First-principles data

1. calcium titanate (Imma): r²SCAN a-axis electron effective mass 0.51 mₑ, me* along c 0.66 mₑ, electron effective mass along the b axis 9.1 mₑ
2. gordonite (MgAl2(PO4)2(OH)2·8H2O): HSE06 computed bandgap energy 7.0 eV
3. Gd2Ge2In (P4/mbm): r²SCAN C11 95.1 GPa, C12 48.6 GPa, C13 53.6 GPa, C33 130 GPa, C44 57.1 GPa, C66 30.5 GPa
4. F6NbSr (R-3m): r²SCAN ΔHf -3.6 eV per atom
5. CuHfNaS3 (Cmcm): r²SCAN binding energy per atom relative to free atoms (SOC included) 4.69 eV per atom
6. C16H18ClNO (P-1): r2SCAN+rVV10 N 2p orbital occupancy per atom 3.1, normalized first moment of the occupied N 2p projected density of states about the VBM -5.77 eV, Cl 3p orbital occupancy per atom 5.1, normalized first moment of the occupied Cl 3p projected density of states about the VBM -4.08 eV
7. NH4MnAs3S6 (R3): r²SCAN largest on-site spin moment (sphere-integrated) 4.31 μ_B
8. V4MnNi15 (P4/mmm): r²SCAN V–Ni nearest-neighbor distance 2.42 Å, nearest-neighbour Ni–Ni distance 2.46 Å, Mn–Ni nearest-neighbor distance 2.50 Å
9. SSc8Se3Te4 (R-3m): r²SCAN Sc 3d orbital occupancy per atom 2.0, occupied Sc 3d band centre relative to EF -2.89 eV, Te 5s orbital occupancy per atom 1.7, occupied Te 5s band centre relative to EF -12.48 eV, Te 5p orbital occupancy per atom 4.7, occupied Te 5p band centre relative to EF -4.06 eV
10. LaMg2Al (F-43m): r²SCAN reflectivity at 450 nm 71 %, reflectivity at 550 nm 65 %, reflectivity at 633 nm 58 %, reflectivity at 650 nm 56 %
11. AlO6TbTe (P312): r²SCAN EFG Vzz (O) 10.0 ×10²¹ V/m², asymmetry parameter of the electric field gradient at O 0.48, magnitude of CQ(O) 6.20 MHz, max. NQR freq. (O) 1.78 MHz
12. AcAl2CrO6 (C2/c): r2SCAN+U magnetic moment per atom 0.3 μB per atom
13. Ag2IrZn8 (Immm): r²SCAN mean atoms-in-molecules (AIM) basin volume for Ir 20.5 Å3, mean atoms-in-molecules (AIM) basin volume for Ag 18.1 Å3, mean atoms-in-molecules (AIM) basin volume for Zn 13.3 Å3
14. K2TeI4Cl2 (C2/m): HSE06 computed bandgap energy 2.0 eV
15. HgV2O2F8 (P-1): r2SCAN+rVV10 shifted to the HSE06 gap energy at which direct absorption first reaches 1 per micrometre 5.09 eV, computed offset of the absorption onset above the band gap 0.21 eV, energy at which direct absorption first reaches 10 per micrometre 5.32 eV, α_dir(589 nm) 0.00 per μm, theoretical maximum power conversion efficiency of a 0.5 μm thick solar cell from direct absorption 0.0 %
16. GeIrY (P4/nmm): r²SCAN ⟨q_Bader⟩(Y) 1.62 e, ⟨q_Bader⟩(Ir) -1.04 e, ⟨q_Bader⟩(Ge) -0.58 e